In2O3:Hf (Ia-3, [Hf] = 4.8×10²⁰ cm⁻³, 1.56% of In sites), ordered neutral dopants, site CN = 6 (O neighbors), undoped-host lattice (r2SCAN), site sym. 2, w/o SOC
functional: r²SCAN
remark: not checked against measurements; another form is close in energy, and other methods may prefer it
number of free electrons per dopant atom: 1

gas-phase silylation Ni(EtCp)2 + SiH4 → Ni(EtCp)(SiH3) + EtCpH, EtCpH: 1-ethylcyclopentadiene
functional: ωB97M-V//ωB97X-D3(BJ)
remark: not checked against measurements
ΔH‡ (298 K, triplet path, vs. separated reactants): 164.5 kJ/mol

dissociation of adsorbed CH3OH to adsorbed CH3 and OH on the Mo(110) surface with N(CH3)2 preadsorbed at a coverage of 4.5 nm⁻², lateral cell area: 1.12 nm²
functional: r2SCAN+rVV10//rev-vdW-DF2
remark: the same calculation in rev-vdW-DF2 missed its lab check on clean surfaces' barriers; the layer rearranges into a higher form than its reference, and a lower one may exist; only an estimate, as no saddle converged
activation energy from the adsorbed reactant: 0.71 eV
reverse activation barrier from the separately adsorbed products: 2.63 eV
saddle-point energy with respect to the gaseous reactant: 0.34 eV

amorphous InGaZnO4 with 6.9 OH per nm², surface O atom (bonded to Ga and Zn, and to Hf of the adsorbate; 0.7 Å below the adsorbate-free surface's top heavy atom) beside the adsorbed product of the step O-Hf(NEtMe)3* + H2O → O-Hf(NEtMe)2(OH)* + HNEtMe (earlier: Hf(NEtMe)4 binds at O-H and loses NEtMe as HNEtMe), coverage 0.86 per nm²
functional: PBEsol ΔSCF on r2SCAN+rVV10 geometries
remark: its lab check passed, but had no case like this; one small patch, and a learned potential made the glass; the surface is metastable, as it has a lower form; the product may have lower forms
O 1s BE (vs. E_vac of the adsorbate-free surface, one-point calibration to experiment): 535.10 eV
O 1s BE shift from the substrate signal: 0.45 eV